Simulation summary

| compound | space group | system | functional | remark | result |
|---|---|---|---|---|---|
| adsorbed CH3NCH2CH2N on Al/Ni-terminated NiAl(110) | - | - | r2SCAN+rVV10//rev-vdW-DF2 | the same calculation in rev-vdW-DF2 missed its lab check | ΔE_form with CH4, NH3 and H2 gases as the energy reference 2.91 eV |
| Si(CH3)3(OC(CF3)(CHC(CF3)(O))) on a (0001)-oriented ruthenium surface | - | - | rev-vdW-DF2 | - | d_max(C-F) within the adsorbate 1.37 Å |
| a-In-Ga-Zn-O (In:Ga:Zn = 4:2:3) containing an F_i defect | - | fluoride site at q = -1, bond lengths F–Ga 2.14 Å and F–In 2.16 Å, EF at the CBM, referenced to ½F2 | DD-PBE0 | a learned potential made the glass; not checked against measurements; one site in one model | defect formation energy E^f[X^q] for q = -1 -3.88 eV |
| non-polar orthorhombic (Pbcn) HfO2 with N on 3.12% of the anion sites and compensating vacancies on 1.56% of the O sites | - | σ = 0, Hf32O61N2 supercell | r2SCAN+rVV10 | - | mean Bader charge on Hf atoms 2.72 e; mean Bader charge on O atoms -1.37 e; mean Bader charge on N atoms -1.67 e |
| aqueous cleavage of the Si-O bond of Si-OH at a corner of the cube Si8O12, whose other corners bear H (a cluster model of SiO2) by HF with H3O⁺ | - | microsolvated by 3 additional H2O, c(preassociated etchant) = 1 mol/L, associative path | LC-ωPBE-D3(BJ)/SMD//B3LYP-D4 | this method missed its lab check | Gibbs free energy of association of the separated reactants into the reactant complex at 25 °C 23.4 kJ mol⁻¹; Gibbs energy change at 25 °C on going from the separated reactants to transition state 1 (Si-F formation accompanied by 2 H transfers) 71.5 kJ mol⁻¹; Gibbs free energy at 25 °C of adduct intermediate Int1 referenced to the infinitely separated reactants 46.5 kJ mol⁻¹; Gibbs free energy of the second intermediate (adduct) relative to the separated reactants at 25 °C 29.8 kJ mol⁻¹; ΔG(TS3, Si–O cleavage) vs. separated reactants at 25 °C 61.5 kJ mol⁻¹; product-complex free energy at 25 °C, referenced to the free reactants 13.6 kJ mol⁻¹ |
| α-cristobalite SiO2(101) with 4.9 single silanols per nm² | - | band of the Si-O stretch of OH bonded to Hf and Si (mixed with the motion of the slab's own bonds; one mode per cell) at the reacting site after the step O-H* + Hf(NEtMe)4 → O-Hf(NEtMe)3* + HNEtMe, 1.6 nm² cell | r2SCAN+rVV10 | such values missed their lab check in r2SCAN+rVV10; the product may have lower forms | harm. freq. 876 cm-1; harmonic frequency ω of the deuterated analog (D for H) 874 cm-1 |
| cubic Ir (iridium) | Fm-3m, No. 225 | freestanding [110]-oriented nanowire, 0.82 nm in diameter,, 10-atom repeat unit, axial transport at 300 K, atomic-sphere projection | r2SCAN | magnetic here, unlike the bulk, perhaps spuriously; functionals differ widely on its moments | relative contribution of under-coordinated atoms to the ballistic conductance 81.0 % |
| clean amorphous InGaZnO4 surface | - | reaction SiH2Cl2 → SiH2Cl* + Cl* (dissociative adsorption), in-plane supercell area of 1.16 nm² | r2SCAN+rVV10 | one patch of a glass that a learned potential made | zero-point correction to the reaction energy (from the separated reactants to the product) 0.05 eV |
| Si-doped rocksalt AlN with Si on 18.8% of cation sites and charge-compensating cation vacancies on 6.25% | - | fully relaxed, single Al36Si9N48 SQS | r2SCAN+rVV10 | not checked against measurements | cell length a 4.005 Å |
| an isolated pair of neutral Ga and Hf atoms | - | lowest electronic state found, relative to the separate atoms | scalar-relativistic PBE0 | not checked against measurements; lacks spin-orbit coupling, which matters here | interatomic potential at 1.6 Å 12.00 eV; interatomic potential at 1.8 Å 4.649 eV; interatomic potential at 2 Å 1.159 eV; interatomic potential at 2.2 Å -0.676 eV; interatomic potential at 2.4 Å -1.532 eV |
| diamond cubic silicon | - | Sb–vacancy pair (V_Si–Sb_Si), charge -2, spin 1/2, about D3d symmetry, nucleus: Si with 4 Si at 2.35 to 2.36 Å, 3.92 Å from the atom with the most spin, mean of 12 alike | DD-PBE0 on HSE06 geometries | probably depends on the cell's size; sensitive to the k-mesh | integrated spin magnetization in the atom's Voronoi volume 0.005 electrons |
| cubic Al (aluminum) | Fm-3m, No. 225 | free-standing (111) slab, 1.15 nm thick,, slab of 5 atomic layers, ordered H adlayer (7.3 atoms/nm²) on the top surface | RPBE on rescaled r2SCAN geometries | - | density of states at the Fermi energy per conductor atom 0.457 states/(eV atom) |
| AlAs | F-43m | intrinsic stacking fault on (111), with 2×10²⁰ free holes per cm³ | r2SCAN | not checked against measurements | fault energy per unit area 25.8 mJ/m² |
| (001)-(2×1) surface of Si0.5Ge0.5 strained to silicon (−2.0%), hydrogen-terminated away from the reaction site | - | reaction Si2H6(g) → SiH3* + SiH3* (dissociative adsorption) at the two atoms of one dimer (bare Si and bare Si), A = 2.36 nm² per surface cell | ωB97M-V//r2SCAN+rVV10 | not checked against measurements; one random arrangement of the alloy | energy of adsorption before reaction, with negative values for bound states -0.57 eV; ΔE_rxn from the separated reactants to the product -2.76 eV |
| InGaZnO4 (space group R3m) with 6.25% Ti substitution on the Ga sublattice (7.7×10²⁰ cm⁻³) | - | crystalline, Ga and Zn in distinct layers, ordered neutral dopants, lattice constants fixed at pristine r2SCAN values, SOC neglected | TASK on r2SCAN geometries | not checked against measurements; dopant states pin the Fermi level, so the carrier count is an estimate | mean energy of the second-lowest Ti d level in the conduction band (above the valence band edge) 3.61 eV; bottom of the second-lowest Ti d level in the conduction band (above the valence band edge) 3.60 eV; top of the second-lowest Ti d level in the conduction band (above the valence band edge) 3.61 eV; filling of the second-lowest Ti d level in the conduction band 0.0 %; share on Ti of the second-lowest Ti d level in the conduction band 86 % |
| TiN(111) slab with NH groups filling all the positions that would continue the N sublattice | - | reaction N-H* + HfCl4 → N-HfCl3* + HCl, 0.93 nm² supercell, gas pressure 10 Pa | transition-state theory on r2SCAN+rVV10 | not checked against measurements | Arrhenius activation energy for desorption of the gaseous product at 250 °C 0.36 eV; log10 of the pre-exponential factor for product desorption in s⁻¹ at 250 °C 14.3; common logarithm of k_des in s⁻¹ for the volatile product at 250 °C 10.9 |